## pristine Ru(0001), surface Ru atom (bonded to 9 Ru, and to O of the adsorbate; level with the adsorbate-free surface's top heavy atom; one of 2 alike) beside reacted Cr(CO)6 (split into C4CrO4 (on Ru) and 2 × CO (on Ru)), coverage 0.99 per nm²
r2SCAN+rVV10 results
remark: other products may be lower
lower end of the Ru–Ru bond-length range: 2.58 Å
d_max(Ru–Ru): 2.73 Å
interatomic distance of the Ru-O bond (substrate to adsorbate): 2.24 Å